the (010) GaAgSTe surface (Cc, No. 9) (8.4 Å thick film) was studied in r2SCAN+SOC (remark: doubtful: it includes the strain energy of another functional's geometry), where its surface energy γ equals 0.34 J/m2.
the (001) BiCaLi surface (Pnma, No. 62) (12.6 Å thick film) was studied in DFT (PBEsol), where its surface energy γ equals 0.74 J/m2.
the (11-20) W<sub>2</sub>NbZrN<sub>4</sub> surface (P-6m2, No. 187) (5.9 Å thick film) was studied in DFT (PBEsol), where its surface energy γ equals 2.16 J/m2.
Within HSE06 hybrid DFT, the (001) PtEuGe surface (P2<sub>1</sub>3, No. 198) (6.5 Å thick film) (remark: doubtful: it includes the strain energy of another functional's geometry) is found to have a surface energy γ of 1.12 J/m2.
Within r2SCAN meta-GGA, the (001) SnRh<sub>8</sub> surface (I4/mmm, No. 139) (5.8 Å thick film) is found to have a surface energy γ of 2.29 J/m2.
the (010) ScYGe<sub>2</sub> surface (Pmc2<sub>1</sub>, No. 26) (11.1 Å thick film) was studied in PET-MAD-S 1.6 (machine-learned potential), where its surface energy γ equals 1.50 J/m2.
The (100) surface of Cs5F4Cl (C2/m) (12.5 Å film) was studied in HSE06 hybrid DFT, where its surface energy γ equals 0.17 J/m2.
Within SevenNet-l3i5 (machine-learned potential), the (110) Ga<sub>2</sub>CuAuLa surface (P4/nmm, No. 129) (4.3 Å thick film) is found to have a surface energy γ of 0.84 J/m2.
Within DFT (PBEsol), the (110) surface of RuIrCu (P4/nmm) (7.6 Å film) is found to have a surface energy γ of 2.98 J/m2.
Within DFT (PBEsol), the (11-20) ErCsS<sub>2</sub> surface (R-3m, No. 166) (8.1 Å thick film) (remark: doubtful: the run may have ended in a false, metastable or unconverged electronic or spin state) is found to have a surface energy γ of 0.56 J/m2.
the (010) Nb<sub>2</sub>HfP surface (Cmcm, No. 63) (14.7 Å thick film) was studied in r2SCAN+SOC (remark: doubtful: it includes the strain energy of another functional's geometry), where its surface energy γ equals 2.42 J/m2.
Within HSE06 hybrid DFT, the (010) monoclinic lanthanum cobalt manganite surface (5.4 Å thick film) is found to have a surface energy γ of 1.12 J/m2.
the (100) AcHO<sub>2</sub> surface (P2<sub>1</sub>, No. 4) (4.2 Å thick film) was studied in optB86b-vdW (remark: doubtful: it includes the strain energy of another functional's geometry), where its surface energy γ equals 0.66 J/m2.
Within HSE06 hybrid DFT, the (110) AlRu<sub>2</sub>Ta<sub>3</sub> surface (P4/mmm, No. 123) (6.3 Å thick film) (remark: doubtful: it includes the strain energy of another functional's geometry) is found to have a surface energy γ of 2.36 J/m2.
the (10-10) IrScY surface (P-62m, No. 189) (6.1 Å thick film) was studied in r2SCAN+SOC, where its surface energy γ equals 1.31 J/m2.
Within r2SCAN+SOC, the (110) V<sub>2</sub>Ti<sub>2</sub>HfN<sub>5</sub> surface (I4/mmm, No. 139) (6.3 Å thick film) (remark: doubtful: it includes the strain energy of another functional's geometry) is found to have a surface energy γ of 1.38 J/m2.
the (110) AlRhRuSi surface (F-43m, No. 216) (4.2 Å thick film) was studied in r2SCAN meta-GGA, where its surface energy γ equals 1.96 J/m2.
Within PET-MAD-S 1.6 (machine-learned potential), the (0001) surface of D019 Ti3Sn (P63/mmc) (7.0 Å film) is found to have a surface energy γ of 1.74 J/m2.
Within PET-OMat-S (machine-learned potential), the (001) SnCaBa surface (Pnma, No. 62) (9.6 Å thick film) is found to have a surface energy γ of 0.45 J/m2.
The (100) surface of Na3VBr6 (C2) (6.7 Å film) was studied in r2SCAN+D3(BJ) (remark: doubtful: it includes the strain energy of another functional's geometry), where its surface energy γ equals 0.25 J/m2.
the (110) Heusler InCu<sub>2</sub>Zr surface (4.5 Å thick film) was studied in MACE-MPA-0 (machine-learned potential), where its surface energy γ equals 1.12 J/m2.
Within GAM, the (11-20) surface of Sc4PdZnGa2 (R-3m) (11.7 Å film) (remark: doubtful: it includes the strain energy of another functional's geometry) is found to have a surface energy γ of 1.49 J/m2.
Within PET-OMAD-S (machine-learned potential), the (11-20) ZrCaP<sub>2</sub> surface (R3m, No. 160) (7.6 Å thick film) is found to have a surface energy γ of 1.09 J/m2.
Within SevenNet-0 (machine-learned potential), the (11-20) surface of AlB2 (P6/mmm) (4.5 Å film) is found to have a surface energy γ of 1.64 J/m2.
The (110) surface of Fr2PdH6 (Fm-3m) (6.4 Å film) was studied in HSE06 hybrid DFT, where its surface energy γ equals 0.13 J/m2.
Within r2SCAN meta-GGA, the (111) surface of ceria (cerium(IV) oxide) (Fm-3m, No. 225) (12.5 Å thick film) is found to have a surface energy γ of 0.86 J/m2. In the lab, CeO2 (Fm-3m) shows a mean surface energy of 1.16 J/m² (surface enthalpy, anhydrous surface, averaged over facets, calorimetry on nanoparticles).
the (110) CdMgSSe surface (P4/mmm, No. 123) (16.3 Å thick film) was studied in r2SCAN meta-GGA, where its surface energy γ equals 0.29 J/m2.
Within HISS, the (100) SnCd<sub>2</sub>SiP<sub>4</sub> surface (I-4, No. 82) (14.4 Å thick film) (remark: doubtful: it includes the strain energy of another functional's geometry) is found to have a surface energy γ of 0.98 J/m2.
Within PET-OMat-S (machine-learned potential), the (110) Pt<sub>4</sub>Co surface (I4/m, No. 87) (12.9 Å thick film) is found to have a surface energy γ of 2.50 J/m2.
the (010) ordered PbS<sub>0.75</sub>Se<sub>0.25</sub> surface (P2<sub>1</sub>/m, No. 11) (10.5 Å thick film) was studied in BLYP (remark: doubtful: it includes the strain energy of another functional's geometry), where its surface energy γ equals 0.28 J/m2.
Within r2SCAN meta-GGA, the (100) surface of AlSiP3 (Pnma) (11.7 Å film) (remark: doubtful: the cells may differ in a second way, such as a distortion that only some of them made, so their differences needn't come from the stated change) is found to have a surface energy γ of 0.91 J/m2.
The (101) surface of ScZr4In5 (P4/mmm) (9.3 Å film) was studied in DFT-LDA (remark: doubtful: it includes the strain energy of another functional's geometry), where its surface energy γ equals 1.66 J/m2.